hydrolytic Si–N scission by the acid H3O⁺(aq) in a Si(NH2)2F-NHSiH3 cluster representing silicon nitride, 2 further explicit waters, etchant at 1 mol/L, associative path / ωB97M-V/SMD//B3LYP-D4 (remark: this method missed its lab check) / third-intermediate (adduct) electronic energy relative to the reactants at infinite separation -142.9 kJ mol⁻¹ / electronic energy of the fourth transition state relative to the separated reactants (2 H transfers) -112.7 kJ/mol / electronic energy of the fourth intermediate (an adduct) with respect to the isolated reactants -194.7 kJ mol⁻¹ / electronic energy ΔE of transition state 5 (Si–N scission) with respect to the free reactants -161.1 kJ mol⁻¹ / electronic energy of the product complex relative to the isolated reactants -188.9 kJ mol⁻¹
clean TiN(100), reaction MoF6 → MoF6* (between the inhibitors) at a full inhibitor layer of butanethiol (bound by BuSH → C4H9S* + ½ H2; 5.6 per nm²), less one molecule per cell,, 1.78 nm² cell, gas at 10 Pa / transition-state theory on rev-vdW-DF2//r²SCAN+rVV10 (remark: not checked against measurements; from a constrained structure, not a true saddle; the inhibitors move aside, over an unknown barrier; the reference layer relaxed to a lower form; the top may be a constrained point on the way into the layer; with estimated vibrations) / log10(k_−1/s⁻¹) for the reverse step at 400 °C 0.2 / log10 of the reactive sticking probability at 400 °C -0.2
S/Ir(111) with 7.9 S atoms nm⁻² adsorbed on the originally clean surface, removal of one surface atom as Ir(g), 0.76 nm² cell / RPBE//r²SCAN+rVV10 (remark: not checked against measurements; an upper bound) / E_removal (easiest site found, any ligands from the surface) 7.20 eV
HBr adsorbate on a clean bixbyite Y2O3(111) slab, coverage 0.52 per nm², intact / r²SCAN+rVV10 (remark: not checked against measurements; at best metastable, as a reacted form is lower in r2SCAN+rVV10) / E_ads (negative for stable adsorption) -0.52 eV
complex formation equilibrium H4SiO4 + [Ti(H3SiO4)(OH)(H2O)4]²⁺ ⇌ [Ti(H3SiO4)2(H2O)4]²⁺ + H2O in aqueous medium, ligand, in any protonation state: silicate / ωB97M-V/SMD//B3LYP-D4 with no outer waters (remark: not checked against measurements, and ωB97M-V/SMD's mean absolute error on binding constants is 8.1 log units) / log K at 25 °C -0.4 / ΔG° of reaction at 25 °C 2.2 kJ mol⁻¹
freestanding HfO2 membrane with (011) faces and 8 cation layers, derived from the polar oIII polymorph (Pca2_1), polar axis c, with 3 HCl taken up on each face per 37 Å² cell / r²SCAN+rVV10 (remark: not checked against measurements; it may have no barrier to the lower form; only metastable) / effective coordination number CN_eff for cation plane 1, starting from the surface with positive polarization charge 6.6 / effective coordination number CN_eff for cation plane 2, starting from the surface with positive polarization charge 6.9 / effective coordination number CN_eff for cation plane 3, starting from the surface with positive polarization charge 6.5 / effective coordination number CN_eff for cation plane 4, starting from the surface with positive polarization charge 6.5 / effective coordination number CN_eff for cation plane 5, starting from the surface with positive polarization charge 6.5 / effective coordination number CN_eff for cation plane 6, starting from the surface with positive polarization charge 6.4
hexagonal Laves phase ScOs2, averaged over orientations, single crystal with fully diffuse surfaces / RPBE + a Boltzmann size-effect model (remark: not checked against measurements; its bulk resistivity comes from a calculation that missed its lab check; the mean free path is too short for Boltzmann transport to be reliable) / ρ_film (5 nm, 295 K) 96.2 uOhm cm / ρ_film (10 nm, 295 K) 88.6 uOhm cm / ρ_film (20 nm, 295 K) 85.0 uOhm cm / ρ_film (50 nm, 295 K) 83.0 uOhm cm
the transition state of the gas-phase addition RuO4 + H2 → RuO2(OH)2, singlet path / ωB97X-D3(BJ) / modulus of the imaginary frequency ω‡ 1040 1/cm / net Hirshfeld charge on the first reactant moiety -0.06 e
a shorted capacitor of tetragonal (P4mm) PbTiO3 (001) between RuO2-ended SrRuO3(001) electrodes, 17 cation planes thick, ending in PbO, cubic perovskite SrRuO3 strained to fit the film, abrupt single-domain model / PBEsol with a finer k-mesh on r²SCAN+rVV10 geometries (remark: the same calculation in HSE06 missed its lab check; a band edge is near the Fermi level in r2SCAN+rVV10, so carriers may spill into the film) / electron injection barrier at the electrode from which the polarization points away 1.03 eV / Schottky barrier for electrons ΦBn (P toward the contact) -0.09 eV / p-type SBH (polarization away from the interface) 0.61 eV / p-type SBH (polarization into the interface) 1.73 eV
Cl atom transfer from adsorbed SiBrCl3 to the Si-terminated C54-TiSi2(111) surface, leaving SiBrCl2* / rev-vdW-DF2 / d(Si–Cl) at the transition state for the bond being cleaved 2.19 Å / magnitude of the imaginary frequency at the transition state in the rigid-slab approximation 77 1/cm / net Bader charge of the adsorbate at the transition state -0.36 e / zero-point energy contribution to the forward activation barrier -0.03 eV
one Sn atom on free-standing monolayer h-BN with a Stone-Wales defect, at the transition state for passing through / r²SCAN+rVV10 (remark: the atom heals the defect) / structural deformation energy of the sheet 6.20 eV
polar o-ZrO2 with 3.12% of the cations replaced by Sr and 1.56% of the O sites left vacant as compensation, (001) film at -1% biaxial strain, one quasi-random Zr31SrO63 cell, lowest unconstrained path found for polarization reversal in 32 formula units / HSE06 on r²SCAN+rVV10 geometries / calculated Eg (at the transition state) 5.22 eV